We ran r²SCAN on interstitial Fe in 4H-SiC (P63mc) (in its lowest form at each charge) (remark: not checked against measurements) and found that its lowest principal value of the force dipole tensor at defect charge q = +1, Fermi level at the top of the valence band (positive when it dilates the crystal) is 8.6 eV, its second-largest principal value of the elastic dipole tensor P$_{ij}$ at q = +1 with the Fermi level at the valence band edge (positive sign for expansion) is 15.8 eV and its maximum principal elastic dipole, charge +1, E$_{F}$ − E$_{VBM}$ = 0 (positive for expansion) is 15.8 eV.

When Ir on Si's site in alpha-quartz SiO2 (P3221) (in its lowest form at each charge) is calculated with HSE (remark: the supercell may bias an open shell's anisotropy; not checked against measurements), the lowest principal value of the force dipole tensor at defect charge q = 0 (positive when it dilates the crystal) is -2.4 eV, the second-largest principal component of the elastic dipole tensor for charge state 0 (positive if the defect expands the lattice) is 6.5 eV and the highest principal component of the elastic dipole tensor, P$_{max}$ (charge state 0, positive for expansion of the host) is 16.5 eV.

We ran GGA-PBEsol on interstitial Be (Be$_{\mathrm{i}}$) in diamond-cubic germanium (Fd$\bar{3}$m) (in the lowest form on its migration path) (remark: the same calculation in r2SCAN missed its lab check) and found that its lowest principal value of the force dipole tensor at defect charge q = +2, Fermi level at the top of the valence band (positive when it dilates the crystal) is 4.4 eV, its second-largest principal value of the elastic dipole tensor P$_{ij}$ at q = +2 with the Fermi level at the valence band edge (positive sign for expansion) is 4.4 eV and its maximum principal elastic dipole, charge +2, E$_{F}$ − E$_{VBM}$ = 0 (positive for expansion) is 7.4 eV.

When As on N's site next to a vacancy of N in rock-salt ZrN (Fm-3m) (in the lowest form on its migration path) is calculated with RPBE (remark: a rival form or path lies close; not checked against measurements), the lowest eigenvalue of the elastic dipole tensor (positive for lattice expansion) is 20.8 eV, the P$_{2}$, elastic dipole tensor eigenvalue with P$_{1}$ ≤ P$_{2}$ ≤ P$_{3}$ (positive for expansion) is 25.2 eV and the largest principal value of the elastic dipole tensor (positive for lattice expansion) is 25.2 eV.

We ran HSE on interstitial S (S$_{\mathrm{i}}$) in β-trisilicon tetranitride (P6$_{3}$/m) (in the lowest form on its migration path) (remark: a rival form or path lies close; not checked against measurements) and found that its lowest principal value of the force dipole tensor at defect charge q = -2, Fermi level at the top of the valence band (positive when it dilates the crystal) is 2.3 eV, its second-largest principal value of the elastic dipole tensor P$_{ij}$ at q = -2 with the Fermi level at the valence band edge (positive sign for expansion) is 2.3 eV and its maximum principal elastic dipole, charge -2, E$_{F}$ − E$_{VBM}$ = 0 (positive for expansion) is 9.2 eV.

When a Cu-for-Zn substitution complexed with interstitial Li (Cu$_{\mathrm{Zn}}$–Li$_{\mathrm{i}}$) in wurtzite zinc monoxide (in its lowest form at each charge) is calculated with DD-r²SCAN (remark: not checked against measurements), the lowest principal value of the force dipole tensor at defect charge q = 0 (positive when it dilates the crystal) is 6.2 eV, the second-largest principal component of the elastic dipole tensor for charge state 0 (positive if the defect expands the lattice) is 6.6 eV and the highest principal component of the elastic dipole tensor, P$_{max}$ (charge state 0, positive for expansion of the host) is 10.2 eV.

When a C-for-As substitution complexed with the As vacancy (C$_{\mathrm{As}}$–V$_{\mathrm{As}}$) in zinc-blende aluminium arsenide (F$\bar{4}$3m) (in its lowest form at each charge) is calculated with HSE (remark: the pair may not be bound; not checked against measurements), the lowest principal value of the force dipole tensor at defect charge q = -2, Fermi level at the top of the valence band (positive when it dilates the crystal) is -29.5 eV, the second-largest principal value of the elastic dipole tensor P$_{ij}$ at q = -2 with the Fermi level at the valence band edge (positive sign for expansion) is -28.0 eV and the maximum principal elastic dipole, charge -2, E$_{F}$ − E$_{VBM}$ = 0 (positive for expansion) is -14.4 eV.

When Al on a lattice site complexed with a lattice vacancy (Al$_{\mathrm{Ni}}$–V$_{\mathrm{Ni}}$) in fcc nickel (in the lowest form on its migration path) is calculated with GGA-PBEsol (remark: a rival form or path lies close; the same calculation in RPBE missed its lab check), the lowest eigenvalue of the elastic dipole tensor (positive for lattice expansion) is -3.5 eV, the P$_{2}$, elastic dipole tensor eigenvalue with P$_{1}$ ≤ P$_{2}$ ≤ P$_{3}$ (positive for expansion) is -2.5 eV and the largest principal value of the elastic dipole tensor (positive for lattice expansion) is -1.7 eV.

When Al on Ta's site next to a vacancy of Ta in Ta (Im-3m) (in the lowest form on its migration path) is calculated with RPBE (remark: a rival form or path lies close; the same calculation in PBEsol missed its lab check), the lowest eigenvalue of the elastic dipole tensor (positive for lattice expansion) is -13.2 eV, the P$_{2}$, elastic dipole tensor eigenvalue with P$_{1}$ ≤ P$_{2}$ ≤ P$_{3}$ (positive for expansion) is -13.2 eV and the largest principal value of the elastic dipole tensor (positive for lattice expansion) is -11.7 eV.

We ran DD-r²SCAN on C on B's site in BN (F-43m) (in its lowest form at each charge) (remark: not checked against measurements) and found that its lowest principal value of the force dipole tensor at defect charge q = -1, Fermi level at the top of the valence band (positive when it dilates the crystal) is -0.5 eV, its second-largest principal value of the elastic dipole tensor P$_{ij}$ at q = -1 with the Fermi level at the valence band edge (positive sign for expansion) is 7.0 eV and its maximum principal elastic dipole, charge -1, E$_{F}$ − E$_{VBM}$ = 0 (positive for expansion) is 20.7 eV.

When Te on O's site in beta-Ga2O3 (C2/m) (in its lowest form at each charge) is calculated with HSE (remark: not checked against measurements), the lowest principal value of the force dipole tensor at defect charge q = +2, Fermi level at the top of the valence band (positive when it dilates the crystal) is 11.5 eV, the second-largest principal value of the elastic dipole tensor P$_{ij}$ at q = +2 with the Fermi level at the valence band edge (positive sign for expansion) is 22.8 eV and the maximum principal elastic dipole, charge +2, E$_{F}$ − E$_{VBM}$ = 0 (positive for expansion) is 31.6 eV.

We ran HSE on a Sb-for-Ga substitution (Sb$_{\mathrm{Ga}}$) in indium gallium zinc oxide (P2/m) (with its cations ordered, in its lowest form at each charge) (remark: not checked against measurements) and found that its lowest principal value of the force dipole tensor at defect charge q = 0 (positive when it dilates the crystal) is 8.3 eV, its second-largest principal component of the elastic dipole tensor for charge state 0 (positive if the defect expands the lattice) is 14.6 eV and its highest principal component of the elastic dipole tensor, P$_{max}$ (charge state 0, positive for expansion of the host) is 18.0 eV.

We ran DD-r²SCAN on B on Al's site next to Mg on Al's site in wurtzite AlN (P63mc) (in its lowest form at each charge) (remark: not checked against measurements) and found that its lowest principal value of the force dipole tensor at defect charge q = +1, Fermi level at the top of the valence band (positive when it dilates the crystal) is -3.3 eV, its second-largest principal value of the elastic dipole tensor P$_{ij}$ at q = +1 with the Fermi level at the valence band edge (positive sign for expansion) is 2.7 eV and its maximum principal elastic dipole, charge +1, E$_{F}$ − E$_{VBM}$ = 0 (positive for expansion) is 7.5 eV.

We ran r²SCAN on Ir on a lattice site (Ir$_{\mathrm{C}}$) in carbon (Fd$\bar{3}$m) (in its lowest form at each charge) and found that its lowest principal value of the force dipole tensor at defect charge q = 0 (positive when it dilates the crystal) is 36.6 eV, its second-largest principal component of the elastic dipole tensor for charge state 0 (positive if the defect expands the lattice) is 36.6 eV and its highest principal component of the elastic dipole tensor, P$_{max}$ (charge state 0, positive for expansion of the host) is 46.5 eV.

We ran HSE on interstitial H (H$_{\mathrm{i}}$) in cuprite (red copper oxide) (in its lowest form at each charge) (remark: not checked against measurements) and found that its lowest principal value of the force dipole tensor at defect charge q = +1, Fermi level at the top of the valence band (positive when it dilates the crystal) is 6.0 eV, its second-largest principal value of the elastic dipole tensor P$_{ij}$ at q = +1 with the Fermi level at the valence band edge (positive sign for expansion) is 7.4 eV and its maximum principal elastic dipole, charge +1, E$_{F}$ − E$_{VBM}$ = 0 (positive for expansion) is 7.7 eV.

We ran DD-r²SCAN on interstitial H complexed with interstitial H (H$_{\mathrm{i}}$–H$_{\mathrm{i}}$) in C-type scandium sesquioxide (in its lowest form at each charge) (remark: not checked against measurements) and found that its lowest principal value of the force dipole tensor at defect charge q = 0 (positive when it dilates the crystal) is 3.2 eV, its second-largest principal component of the elastic dipole tensor for charge state 0 (positive if the defect expands the lattice) is 5.3 eV and its highest principal component of the elastic dipole tensor, P$_{max}$ (charge state 0, positive for expansion of the host) is 6.3 eV.

We ran r²SCAN on C on O's site next to Si on Hf's site in monoclinic HfO2 (P21/c) (in its lowest form at each charge) (remark: not checked against measurements) and found that its lowest principal value of the force dipole tensor at defect charge q = +2, Fermi level at the top of the valence band (positive when it dilates the crystal) is -9.2 eV, its second-largest principal value of the elastic dipole tensor P$_{ij}$ at q = +2 with the Fermi level at the valence band edge (positive sign for expansion) is -3.4 eV and its maximum principal elastic dipole, charge +2, E$_{F}$ − E$_{VBM}$ = 0 (positive for expansion) is 5.1 eV.

When interstitial B (B$_{\mathrm{i}}$) in zinc-blende Si$_{0.5}$Ge$_{0.5}$ (F$\bar{4}$3m) (an ordered alloy, in its lowest form at each charge) is calculated with HSE (remark: not checked against measurements), the lowest principal value of the force dipole tensor at defect charge q = +1, Fermi level at the top of the valence band (positive when it dilates the crystal) is -1.7 eV, the second-largest principal value of the elastic dipole tensor P$_{ij}$ at q = +1 with the Fermi level at the valence band edge (positive sign for expansion) is 0.7 eV and the maximum principal elastic dipole, charge +1, E$_{F}$ − E$_{VBM}$ = 0 (positive for expansion) is 0.7 eV.

We ran HSE on a F-for-O substitution complexed with a Mg-for-Al substitution (F$_{\mathrm{O}}$–Mg$_{\mathrm{Al}}$) in alpha-aluminum(III) oxide (in its lowest form at each charge) (remark: the pair may not be bound; not checked against measurements) and found that its lowest principal value of the force dipole tensor at defect charge q = -2, Fermi level at the top of the valence band (positive when it dilates the crystal) is 4.7 eV, its second-largest principal value of the elastic dipole tensor P$_{ij}$ at q = -2 with the Fermi level at the valence band edge (positive sign for expansion) is 24.8 eV and its maximum principal elastic dipole, charge -2, E$_{F}$ − E$_{VBM}$ = 0 (positive for expansion) is 27.5 eV.

We ran HSE on interstitial H complexed with interstitial H (H$_{\mathrm{i}}$–H$_{\mathrm{i}}$) in rock-salt magnesium monoxide (in its lowest form at each charge) (remark: not checked against measurements) and found that its lowest principal value of the force dipole tensor at defect charge q = 0 (positive when it dilates the crystal) is 11.4 eV, its second-largest principal component of the elastic dipole tensor for charge state 0 (positive if the defect expands the lattice) is 11.4 eV and its highest principal component of the elastic dipole tensor, P$_{max}$ (charge state 0, positive for expansion of the host) is 18.9 eV.

We ran DD-r²SCAN on interstitial Li complexed with interstitial O (Li$_{\mathrm{i}}$–O$_{\mathrm{i}}$) in c-elemental silicon (in its lowest form at each charge) and found that its lowest principal value of the force dipole tensor at defect charge q = +1, Fermi level at the top of the valence band (positive when it dilates the crystal) is 5.9 eV, its second-largest principal value of the elastic dipole tensor P$_{ij}$ at q = +1 with the Fermi level at the valence band edge (positive sign for expansion) is 6.2 eV and its maximum principal elastic dipole, charge +1, E$_{F}$ − E$_{VBM}$ = 0 (positive for expansion) is 20.3 eV.

We ran r²SCAN on a N-for-O substitution complexed with the O vacancy (N$_{\mathrm{O}}$–V$_{\mathrm{O}}$) in hexagonal lanthanum sesquioxide (P$\bar{3}$m1) (in its lowest form at each charge) (remark: the supercell may bias an open shell's anisotropy; not checked against measurements) and found that its lowest principal value of the force dipole tensor at defect charge q = 0 (positive when it dilates the crystal) is 2.3 eV, its second-largest principal component of the elastic dipole tensor for charge state 0 (positive if the defect expands the lattice) is 7.5 eV and its highest principal component of the elastic dipole tensor, P$_{max}$ (charge state 0, positive for expansion of the host) is 7.7 eV.

We ran r²SCAN on an Ir-for-In substitution (Ir$_{\mathrm{In}}$) in bixbyite diindium trioxide (in its lowest form at each charge) (remark: not checked against measurements) and found that its lowest principal value of the force dipole tensor at defect charge q = 0 (positive when it dilates the crystal) is -7.5 eV, its second-largest principal component of the elastic dipole tensor for charge state 0 (positive if the defect expands the lattice) is -4.5 eV and its highest principal component of the elastic dipole tensor, P$_{max}$ (charge state 0, positive for expansion of the host) is -4.5 eV.

When interstitial Ti (Ti$_{\mathrm{i}}$) in hafnon (hafnium(IV) silicate) (in the lowest form on its migration path) is calculated with HSE (remark: the supercell may bias an open shell's anisotropy; not checked against measurements), the lowest principal value of the force dipole tensor at defect charge q = +2, Fermi level at the top of the valence band (positive when it dilates the crystal) is 9.4 eV, the second-largest principal value of the elastic dipole tensor P$_{ij}$ at q = +2 with the Fermi level at the valence band edge (positive sign for expansion) is 12.7 eV and the maximum principal elastic dipole, charge +2, E$_{F}$ − E$_{VBM}$ = 0 (positive for expansion) is 25.1 eV.